{"formula": "ZrSiO₄", "sg": "I4₁/amd", "case": "pair made of a phosphorus dopant on a silicon site and a zirconium monovacancy, charge 0, spin 1/2, about C1 symmetry, nucleus: P with 4 O at 1.50 to 1.57 Å, part of the defect, 3.28 Å from the atom with the most spin", "xc": "DFT-HSE06", "remark": "this charge is never the stable one; the isotropic part lacks core polarization", "isotropic ³¹P hyperfine coupling a [MHz]": -0.84, "axial ³¹P hyperfine coupling b (A∥ = a + 2b) [MHz]": 0.73}
{"formula": "a-InGaZnO₄ (cooling rate 3 K/ps)", "case": "O atom (bonded to 1 In and 2 Ga; 3.18 Å from the defect) at an O vacancy (charge 0; the missing O was bonded to 2 In and 1 Ga; nearest metals In at 1.4 Å, In at 2.3 Å, Ga at 2.4 Å, In at 3.1 Å and Zn at 3.2 Å)", "xc": "HSE06 on r2SCAN geometries", "remark": "such values missed their lab check; a learned potential made the glass", "quadrupole coupling C_Q of ¹⁷O [MHz]": 5.00}
{"formula": "alpha-quartz SiO₂", "sg": "P3₂21", "case": "pair made of a magnesium dopant on a silicon site and a phosphorus dopant on a silicon site, net spin 1 μB at charge -2 and 0 μB at charge -3", "xc": "DFT-HSE06", "remark": "one charge is never the lowest (negative U); the pair isn't bound at some charges; an unsure charge correction", "mass-weighted displacement ΔQ between the charge states (-2/-3) [amu^½ Å]": 6.36, "largest displacement of an atom between the charge states (-2/-3) [Å]": 1.12}
{"formula": "B4 ZnO", "case": "technetium dopant on a zinc site, charge +3, spin 1, about C3v symmetry, nucleus: Zn with 4 O at 1.90 to 2.24 Å, 3.11 Å from the atom with the most spin, mean of 3 alike", "xc": "PBEsol on HSE06 geometries", "quadrupole coupling eQVzz/h of ⁶⁷Zn [MHz]": 44.4, "net spin on the atom (in its Voronoi cell) [electrons]": 0.013}
{"formula": "Al₃Sc", "sg": "Pm3̄m", "case": "cadmium dopant on an aluminum site, rich limits set by the pure elements or spontaneous vacancies, ignoring other compounds", "xc": "PBEsol on r2SCAN geometries", "remark": "not checked against measurements", "solution energy (Al-rich, Cd from bulk Cd) [eV]": 0.34, "solution energy (Sc-rich, Cd from bulk Cd) [eV]": -0.29}
{"formula": "reaction of [Ta(C₅H₇O₂)(OH)₄] with C₅H₈O₂ in water to give [TaO(C₅H₇O₂)₂(OH)] and 2 H₂O", "case": "ligand, in any protonation state: acetylacetonate", "xc": "PBE0-D3(BJ)/SMD//B3LYP-D4 with no outer waters", "remark": "not checked against measurements, and ωB97M-V/SMD's mean absolute error on binding constants is 9.3 log units", "log10 of the equilibrium constant at 25 °C": 2.9}
{"formula": "gallium zinc oxide (amorphous, 2 Ga per 1 Zn)", "case": "Ga atom (bonded to 4 O; 3.75 Å from the defect) at an O vacancy holding two H (charge 0; as two H on metals; the missing O was bonded to 3 Ga; nearest metals Ga at 1.8 Å, Ga at 2.1 Å, Ga at 2.2 Å, Zn at 3.4 Å and Ga at 3.5 Å)", "xc": "LAK on r2SCAN geometries", "remark": "such values missed their lab check; a learned potential made the glass", "quadrupole coupling C_Q of ⁷¹Ga [MHz]": 24.7}
{"formula": "solid Y2(OtBu)2(C5H5)4", "case": "molecular crystal, space group P21/c, 2 formula units per primitive cell, hypothetical packing copied from the Er analogue", "xc": "r2SCAN-D4//rev-vdW-DF2", "remark": "the same calculation in rev-vdW-DF2 missed its lab check on differences between like compounds; melting and decomposition are ignored; this method overstates metal-organics' vapor pressures, on average over tenfold; a very soft mode may overstate the entropy and pressure", "log10 of the vapor pressure in Pa (25 °C)": -8.3, "log10 of the vapor pressure in Pa (200 °C)": 1.4, "log10 of the vapor pressure in Pa (250 °C)": 3.0, "log10 of the vapor pressure in Pa (300 °C)": 4.3, "sublimation temperature at a vapor pressure of 1 Torr [K]": 495}
{"formula": "the reaction Ir(CH2CHCH2)3* → Ir(CH2CHCH2)2(CH2CHCH)* + H* on Ir(211) precovered with 7.7 NH per nm²", "case": "1.82 nm² cell", "xc": "r2SCAN+rVV10//rev-vdW-DF2", "remark": "the same calculation in rev-vdW-DF2 missed its lab check on clean surfaces' barriers; the layer rearranges into a higher form than its reference, and a lower one may exist", "activation barrier from the adsorbed reactant [eV]": 0.19, "energy of the transition state relative to the gas-phase reactant [eV]": -2.41, "energy of the transition state less that on the clean surface, both relative to the gas [eV]": 3.74}
{"formula": "aqueous cleavage of the Si-O bond of Si(CH3)(OH)2-OH (a cluster model of a low-k organosilicate) by OH⁻", "case": "3 further explicit waters, etchant at 1 mol/L, associative path", "xc": "LC-ωPBE-D3(BJ)/SMD//B3LYP-D4", "remark": "this method missed its lab check", "Gibbs energy of the reactant complex relative to the separated reactants (25 °C) [kJ/mol]": 8.5, "Gibbs energy of the first transition state relative to the separated reactants (Si-O forms, 25 °C) [kJ/mol]": 56.0, "Gibbs energy of the intermediate relative to the separated reactants (adduct, 25 °C) [kJ/mol]": 44.4, "Gibbs energy of the second transition state relative to the separated reactants (Si-O breaks, 25 °C) [kJ/mol]": 57.7, "Gibbs energy of the product complex relative to the separated reactants (25 °C) [kJ/mol]": 8.2}
{"formula": "TiSi₂", "sg": "Cmcm", "case": "carbon interstitial, another low site, C next to 3 Si and 2 Ti, 1.77 Å from the nearest ideal Ti site", "xc": "DFT-r2SCAN", "vibrational energy ħω of C in the fixed host (lowest of three modes) [meV]": 81, "vibrational energy ħω of C in the fixed host (middle of three modes) [meV]": 83, "vibrational energy ħω of C in the fixed host (highest of three modes) [meV]": 94}
{"formula": "La₂O₃(0001) (hexagonal phase, clean surface)", "case": "F atom (bonded to 3 La of the surface) of reacted F2 (split into 2 × F (on La)), coverage 0.83 per nm²", "xc": "r2SCAN+rVV10", "remark": "other products may be lower", "shortest bond length F-La (to the surface) [Å]": 2.39, "longest bond length F-La (to the surface) [Å]": 2.79, "height above the adsorbate-free surface's top heavy atom [Å]": 0.7}
{"formula": "zinc-blende InP", "sg": "F-43m", "case": "Ti migration by the interstitial mechanism, path: the lowest for long-range travel, charge +4", "xc": "DFT-PBEsol", "remark": "the same calculation in r2SCAN missed its lab check", "lowest principal value of the saddle's elastic dipole less the ground state's orientation average (positive if it expands the crystal) [eV]": -0.2, "middle principal value of the saddle's elastic dipole less the ground state's orientation average (positive if it expands the crystal) [eV]": 2.5, "highest principal value of the saddle's elastic dipole less the ground state's orientation average (positive if it expands the crystal) [eV]": 2.5}
{"formula": "clean (100) surface of Si₀.₅Ge₀.₅ with a p(2×2) arrangement of buckled dimers", "case": "one impact of a neutral 50 eV Ar atom, incident along the normal, aimed at a point 0.1 Å from the middle of the widest gap between the top atoms, on a line that passes 0.51 Å from Ge 2.9 Å below the top and 1.52 Å from Ge 4.3 Å below the top, slab at 0 K, at the moment of the greatest force on the projectile", "xc": "r2SCAN+rVV10 on r2SCAN geometries", "remark": "not checked against measurements; one trajectory, not a mean", "potential energy (relative to the slab at rest and the projectile far away) [eV]": 28.72}
{"formula": "zinc-blende SiC", "case": "boron dopant on a silicon site", "xc": "DD-RSH-CAM", "remark": "this method missed its lab check on levels", "emission width at 300 K (electron capture at charge 0) [eV]": 0.62}
{"formula": "Cl on O's site in amorphous In2O3", "case": "at an O site originally bonded to In at 2.12 Å, In at 2.15 Å, In at 2.17 Å, In at 2.47 Å", "xc": "HSE06 (relaxed in HSE06)", "remark": "a learned potential made the glass; not checked against measurements; one site in one model", "Fermi level, counted upwards from the conduction band minimum, at which the ion takes two electrons and parts into a neutral O vacancy and a distant ion (charge +1) [eV]": 0.45}